DFT results

## InGaZnO<sub>4</sub> (IGZO) in P2/m, nitrogen-tin pair (N<sub>O</sub>–Sn<sub>In</sub>), with its cations ordered, on the In site with 6 O neighbours at a mean 2.19 Å and the O site with 1 Ga + 3 In neighbours at a mean 2.15 Å, net spin 1 μB at charge +1 and 0 μB at charge 0
HISS results
remark: the pair isn't bound at some charges
mass-weighted displacement ΔQ between charge states +1 and 0: 3.11 amu^½ Å
largest single-atom relaxation between charge states +1 and 0: 0.19 angstrom

## interstitial H near the interface of pseudomorphic Ge on Si(001), 7.3 Å into the Ge from interface 1, bonded to 2 Ge at charge +1, bonded to 1 Ge at charge -1
HSE06 results
remark: one site in one model; one charge is only metastable; a charge may be bound only by the small cell; this method missed its lab check; includes rebonding
mass-weighted displacement ΔQ between charge states 0 and -1: 9.1 amu^½ Å

## an O vacancy near the interface of Hf0.5Zr0.5O2/SiO2 on Si(001), 4.6 Å into the amorphous Hf0.5Zr0.5O2 from interface 2, the first interface of SiO2 with Hf0.5Zr0.5O2, at a site bonded to 2 Hf + 1 Zr
HSE06 results
remark: one site in one model; one charge is only metastable; the glass itself may hold the carrier; a nearby site is lower; a lower state of another sort isn't counted; not converged with the cell's size; this method missed its lab check; includes rebonding
mass-weighted displacement ΔQ between charge states +1 and 0: 17.8 amu^½ Å

## near-interfacial C_i defect in the SiO<sub>2</sub>-on-4H-SiC(11-20) structure, 1.3 Å into the amorphous SiO2 from interface 2, bonded to 1 C + 1 H + 1 O + 1 Si at charge +2, bonded to 1 O + 2 Si at charge -2
HSE06 results
remark: one site in one model; the defect moves or rebonds away from this site; this method missed its lab check; includes rebonding
mass-weighted displacement ΔQ between charge states +2 and 0: 11.1 amu^½ Å

## hexagonal La2O3 in P-3m1, Sb on La's site, net spin 0 μB at charge +2 and 1 μB at charge +1, in a metastable form at charge +1
DD-r2SCAN results
remark: one charge is never the lowest (negative U)
mass-weighted displacement ΔQ between charge states +2 and +1: 7.48 amu^½ Å
largest single-atom relaxation between charge states +2 and +1: 0.83 angstrom

## beta-silicon nitride, carbon-germanium pair (C<sub>Si</sub>–Ge<sub>Si</sub>), net spin 1 μB at charge +1 and 0 μB at charge 0, in a metastable form at charge 0
HISS results
mass-weighted displacement ΔQ between charge states +1 and 0: 4.05 amu^½ Å
largest single-atom relaxation between charge states +1 and 0: 0.69 angstrom

## substitutional nitrogen (N_O) near the interface in an amorphous Al<sub>2</sub>O<sub>3</sub>-on-InGaZn<sub>4</sub>O<sub>7</sub> stack, both layers amorphous, 0.3 Å into the amorphous Al2O3 from interface 1, at a site bonded to 1 Al + 1 Ga + 2 Zn
HSE06 results
remark: one site in one model; a metastable level; includes a wider rearrangement of the stack; not converged with the cell's size; this method missed its lab check; includes rebonding
mass-weighted displacement ΔQ between charge states +4 and +3: 22.4 amu^½ Å

## sapphire (alumina), tantalum in an interstitial position, net spin 2 μB at charge -1 and 1 μB at charge -2, in a metastable form at charge -2
HISS results
remark: one charge is never the lowest (negative U); the spin is unsure
mass-weighted displacement ΔQ between charge states -1 and -2: 1.66 amu^½ Å
largest single-atom relaxation between charge states -1 and -2: 0.13 angstrom

## InP (indium phosphide), palladium substitutional on indium, net spin 2 μB at charge +1 and 3 μB at charge 0
HISS results
remark: the same atoms are lower as another defect; the spin is unsure
mass-weighted displacement ΔQ between charge states +1 and 0: 2.02 amu^½ Å
largest single-atom relaxation between charge states +1 and 0: 0.11 angstrom

## monoclinic HfO2 in P21/c, vacancy of O next to interstitial H, on the O site with 3 Hf neighbours at a mean 2.08 Å, net spin 1 μB at charge 0 and 0 μB at charge -1, in a metastable form at charge -1
DD-r2SCAN results
remark: one charge is never the lowest (negative U)
mass-weighted displacement ΔQ between charge states 0 and -1: 4.91 amu^½ Å
largest single-atom relaxation between charge states 0 and -1: 1.56 angstrom

## Ge (germanium), gallium-sulfur pair (Ga<sub>Ge</sub>–S<sub>Ge</sub>), net spin 0 μB at charge +1 and 1 μB at charge 0
HSE06 results
remark: depends on the cell's size
mass-weighted displacement ΔQ between charge states +1 and 0: 1.31 amu^½ Å
largest single-atom relaxation between charge states +1 and 0: 0.07 angstrom

## alpha-quartz SiO2 in P3221, Ge on Si's site next to interstitial Na, net spin 0 μB at charge +1 and 1 μB at charge 0, in a metastable form at charge 0
HSE06 results
remark: one charge is never the lowest (negative U)
mass-weighted displacement ΔQ between charge states +1 and 0: 5.01 amu^½ Å
largest single-atom relaxation between charge states +1 and 0: 0.45 angstrom